Calculated properties

r²SCAN gives Y6InSi2 [Immm] a number of electrons in occupied 4d states per Y atom of 2.0, a band center ε_4d − EF of occupied Y states of -1.54 eV, a number of electrons in occupied 5s states per In atom of 1.2, a band center ε_5s − EF of occupied In states of -5.72 eV, a number of electrons in occupied 5p states per In atom of 2.6 and a band center ε_5p − EF of occupied In states of -1.71 eV.
r2SCAN+rVV10 predicts that Ba3ThSe7 [Imm2] has a number of electrons in occupied 5p states per Ba atom of 6.0, a normalized first moment of the occupied Ba 5p projected density of states about the VBM of -12.24 eV, a number of electrons in occupied 6d states per Th atom of 2.4, a number of electrons in occupied 5f states per Th atom of 0.7, a normalized first moment of the occupied Th 5f projected density of states about the VBM of -1.00 eV and a number of electrons in occupied 4p states per Se atom of 4.8.
r²SCAN predicts that InGaSiF6 [P3m1] has a number of electrons in occupied 5s states per In atom of 1.9, a normalized first moment of the occupied In 5s projected density of states about the VBM of -0.52 eV, a number of electrons in occupied 5p states per In atom of 0.4, a normalized first moment of the occupied In 5p projected density of states about the VBM of -4.23 eV, a number of electrons in occupied 4s states per Ga atom of 1.8 and a normalized first moment of the occupied Ga 4s projected density of states about the VBM of -1.60 eV.
r²SCAN gives Ta4AuAlC2 [P-6m2] a number of electrons in occupied 2p states per C atom of 3.3 and a band center ε_2p − EF of occupied C states of -5.38 eV.
r²SCAN gives Cu5Zn5Ga2 [R-3m] a number of electrons in occupied 3d states per Cu atom of 9.8, a band center ε_3d − EF of occupied Cu states of -3.53 eV, a number of electrons in occupied 3d states per Zn atom of 10, a band center ε_3d − EF of occupied Zn states of -7.73 eV, a number of electrons in occupied 4s states per Ga atom of 1.5 and a band center ε_4s − EF of occupied Ga states of -6.98 eV.
r2SCAN+U gives Cs3PuO4(OH)2·H2O [P21/c] a number of electrons in occupied 5p states per Cs atom of 5.9, a normalized first moment of the occupied Cs 5p projected density of states about the VBM of -6.67 eV, a number of electrons in occupied 6d states per Pu atom of 1.7, a normalized first moment of the occupied Pu 6d projected density of states about the VBM of -3.16 eV, a number of electrons in occupied 5f states per Pu atom of 4.8 and a normalized first moment of the occupied Pu 5f projected density of states about the VBM of -1.47 eV.
r²SCAN predicts that Sr2Au3Ge5 [Ibam] has a number of electrons in occupied 5d states per Au atom of 9.6, a band center ε_5d − EF of occupied Au states of -5.26 eV, a number of electrons in occupied 4s states per Ge atom of 1.6, a band center ε_4s − EF of occupied Ge states of -8.52 eV, a number of electrons in occupied 4p states per Ge atom of 3.0 and a band center ε_4p − EF of occupied Ge states of -3.47 eV.
r²SCAN gives Fe6Ga2C [P4/mmm] a number of electrons in occupied 3d states per Fe atom of 6.7, a band center ε_3d − EF of occupied Fe states of -2.72 eV, a number of electrons in occupied 4s states per Ga atom of 1.3, a band center ε_4s − EF of occupied Ga states of -7.52 eV, a number of electrons in occupied 4p states per Ga atom of 2.7 and a band center ε_4p − EF of occupied Ga states of -3.79 eV.
r²SCAN gives Sc10Ge3Bi3 [P-62m] a number of electrons in occupied 6s states per Bi atom of 1.6, a band center ε_6s − EF of occupied Bi states of -11.97 eV, a number of electrons in occupied 6p states per Bi atom of 3.9 and a band center ε_6p − EF of occupied Bi states of -3.49 eV.
r²SCAN gives Pd6ZnSb [P4/mmm] a number of electrons in occupied 5p states per Sb atom of 3.0 and a band center ε_5p − EF of occupied Sb states of -4.80 eV.
r2SCAN+rVV10 predicts that DyPaPo4 [Imm2] has a number of electrons in occupied 6p states per Po atom of 4.2 and a band center ε_6p − EF of occupied Po states of -2.95 eV.
r²SCAN predicts that ordered Cs0.25Na0.75PaO3 [Im-3] has a number of electrons in occupied 5p states per Cs atom of 5.8, a normalized first moment of the occupied Cs 5p projected density of states about the VBM of -6.30 eV, a number of electrons in occupied 6d states per Pa atom of 1.6, a normalized first moment of the occupied Pa 6d projected density of states about the VBM of -2.74 eV, a number of electrons in occupied 5f states per Pa atom of 1.5 and a normalized first moment of the occupied Pa 5f projected density of states about the VBM of -1.53 eV.
r2SCAN+rVV10 predicts that Ba5Sb2 [C2/c] has a number of electrons in occupied 5p states per Ba atom of 6.0, a normalized first moment of the occupied Ba 5p projected density of states about the VBM of -14.53 eV, a number of electrons in occupied 5s states per Sb atom of 1.8, a normalized first moment of the occupied Sb 5s projected density of states about the VBM of -8.85 eV, a number of electrons in occupied 5p states per Sb atom of 4.9 and a normalized first moment of the occupied Sb 5p projected density of states about the VBM of -2.10 eV.
r²SCAN predicts that Mg2PdCuGe2 [Ibam] has a number of electrons in occupied 4d states per Pd atom of 9.4, a band center ε_4d − EF of occupied Pd states of -3.70 eV, a number of electrons in occupied 3d states per Cu atom of 9.7, a band center ε_3d − EF of occupied Cu states of -3.44 eV, a number of electrons in occupied 4s states per Ge atom of 1.6 and a band center ε_4s − EF of occupied Ge states of -8.72 eV.
r²SCAN predicts that Sc4Ru3Ag [P4/mmm] has a number of electrons in occupied 3d states per Sc atom of 1.8, a band center ε_3d − EF of occupied Sc states of -1.84 eV, a number of electrons in occupied 4d states per Ru atom of 7.6, a band center ε_4d − EF of occupied Ru states of -1.76 eV, a number of electrons in occupied 4d states per Ag atom of 9.7 and a band center ε_4d − EF of occupied Ag states of -5.58 eV.
r²SCAN predicts that Ti2CSb [R-3m] has a number of electrons in occupied 3d states per Ti atom of 2.9, a band center ε_3d − EF of occupied Ti states of -2.61 eV, a number of electrons in occupied 2p states per C atom of 3.4, a band center ε_2p − EF of occupied C states of -3.71 eV, a number of electrons in occupied 5s states per Sb atom of 1.7 and a band center ε_5s − EF of occupied Sb states of -10.02 eV.
r²SCAN predicts that Y6IrO12 [R-3] has a number of electrons in occupied 4d states per Y atom of 1.2, a normalized first moment of the occupied Y 4d projected density of states about the VBM of -2.45 eV, a number of electrons in occupied 5d states per Ir atom of 6.0, a normalized first moment of the occupied Ir 5d projected density of states about the VBM of -4.76 eV, a number of electrons in occupied 2p states per O atom of 4.9 and a normalized first moment of the occupied O 2p projected density of states about the VBM of -2.03 eV.
r²SCAN predicts that Ni12ZnAs3 [P4/mmm] has a number of electrons in occupied 3d states per Ni atom of 8.9, a band center ε_3d − EF of occupied Ni states of -2.14 eV, a number of electrons in occupied 3d states per Zn atom of 10, a band center ε_3d − EF of occupied Zn states of -7.37 eV, a number of electrons in occupied 4s states per As atom of 1.7 and a band center ε_4s − EF of occupied As states of -12.81 eV.
r²SCAN predicts that Y2Au5Al8Si2 [Cmmm] has a number of electrons in occupied 3p states per Si atom of 3.0 and a band center ε_3p − EF of occupied Si states of -3.64 eV.
r²SCAN predicts that ScCoIn [Cmcm] has a number of electrons in occupied 5p states per In atom of 2.6 and a band center ε_5p − EF of occupied In states of -2.70 eV.
r²SCAN predicts that Ca2PdAl7 [P-4m2] has a number of electrons in occupied 4d states per Pd atom of 9.4, a band center ε_4d − EF of occupied Pd states of -3.42 eV, a number of electrons in occupied 3p states per Al atom of 2.4 and a band center ε_3p − EF of occupied Al states of -3.02 eV.
r²SCAN gives Sc8Co2In [C2/m] a number of electrons in occupied 3d states per Sc atom of 1.8, a band center ε_3d − EF of occupied Sc states of -1.35 eV, a number of electrons in occupied 3d states per Co atom of 7.9, a band center ε_3d − EF of occupied Co states of -1.96 eV, a number of electrons in occupied 5s states per In atom of 1.3 and a band center ε_5s − EF of occupied In states of -5.87 eV.
r²SCAN gives SrNb2As2 [I4/mmm] a number of electrons in occupied 4d states per Nb atom of 4.3, a band center ε_4d − EF of occupied Nb states of -2.21 eV, a number of electrons in occupied 4s states per As atom of 1.6, a band center ε_4s − EF of occupied As states of -11.31 eV, a number of electrons in occupied 4p states per As atom of 4.0 and a band center ε_4p − EF of occupied As states of -3.37 eV.
r²SCAN predicts that LaNi2Zn [Pmmn] has a number of electrons in occupied 5d states per La atom of 2.5, a band center ε_5d − EF of occupied La states of -2.32 eV, a number of electrons in occupied 4f states per La atom of 0.2, a band center ε_4f − EF of occupied La states of -1.71 eV, a number of electrons in occupied 3d states per Ni atom of 9.0 and a band center ε_3d − EF of occupied Ni states of -1.74 eV.
r²SCAN gives Ac2SnS5 [Pbam] a number of electrons in occupied 3p states per S atom of 4.6 and a normalized first moment of the occupied S 3p projected density of states about the VBM of -2.51 eV.
r²SCAN predicts that LaAuZn11 [C2/m] has a number of electrons in occupied 3d states per Zn atom of 10 and a band center ε_3d − EF of occupied Zn states of -7.63 eV.
r2SCAN+rVV10 gives CsAuTiSe3 [C2/m] a number of electrons in occupied 4p states per Se atom of 4.7 and a normalized first moment of the occupied Se 4p projected density of states about the VBM of -2.05 eV.
r2SCAN+U+rVV10 gives CsCu4Cl7 [Pmn21] a number of electrons in occupied 5p states per Cs atom of 6.0, a band center ε_5p − EF of occupied Cs states of -7.14 eV, a number of electrons in occupied 3d states per Cu atom of 9.6, a band center ε_3d − EF of occupied Cu states of -2.69 eV, a number of electrons in occupied 3p states per Cl atom of 5.6 and a band center ε_3p − EF of occupied Cl states of -3.14 eV.
r²SCAN gives Sr3Al2HfO9 [P-3m1] a number of electrons in occupied 3p states per Al atom of 0.6, a band center ε_3p − EF of occupied Al states of -3.59 eV, a number of electrons in occupied 5d states per Hf atom of 1.9, a band center ε_5d − EF of occupied Hf states of -2.99 eV, a number of electrons in occupied 2p states per O atom of 5.1 and a band center ε_2p − EF of occupied O states of -2.01 eV.
r²SCAN gives Y2Co2Si2C [C2/m] a number of electrons in occupied 4d states per Y atom of 2.2, a number of electrons in occupied 3d states per Co atom of 7.8, a band center ε_3d − EF of occupied Co states of -2.57 eV, a number of electrons in occupied 3p states per Si atom of 3.0, a band center ε_3p − EF of occupied Si states of -3.36 eV and a number of electrons in occupied 2p states per C atom of 3.2.
r2SCAN+rVV10 predicts that Ba4GeSeBr2 [P2/m] has a number of electrons in occupied 4p states per Se atom of 5.5, a band center ε_4p − EF of occupied Se states of -3.36 eV, a number of electrons in occupied 4p states per Br atom of 5.8 and a band center ε_4p − EF of occupied Br states of -5.50 eV.
r²SCAN gives TiPo [P63/mmc] a number of electrons in occupied 3d states per Ti atom of 2.9, a band center ε_3d − EF of occupied Ti states of -1.22 eV, a number of electrons in occupied 6p states per Po atom of 4.6 and a band center ε_6p − EF of occupied Po states of -3.57 eV.